crystal, symmetry, method, volume [A^3/atom]
Co7Ge8WTe8, #1, r²SCAN, 18.4
Ni3Zn22, #12, r²SCAN, 13.6
Zr8C3N4, #139, r²SCAN, 13.3
GdSb2, #64, r2SCAN+rVV10, 27.9
SrAu2SnS4, #23, r²SCAN, 25.8
Mg2V4O9, C2/c, r2SCAN+U, 10.1
CaB2C2, I4/mcm, r²SCAN, 10.5
La16OsO16Se3S8, #8, r²SCAN, 20.6